r2SCAN-D4//ωB97X-D3(BJ) gives the gas-phase dissociative electron attachment e⁻ + CrO2HEt → CrO2H⁻ + C2H5 (remark: not checked against measurements; the double hybrid and the other functionals disagree) a thermochemical reaction threshold ΔE(0 K) of -0.32 eV.
r2SCAN-D4//ωB97X-D3(BJ) gives S-atom loss on electron ionization of gaseous RhS2 (products: RhS⁺ + S + 2 e⁻) (remark: not checked against measurements; a ground state's spin is unsure; a species has a lower, rearranged form) a thermochemical reaction threshold ΔE(0 K) of 11.96 eV.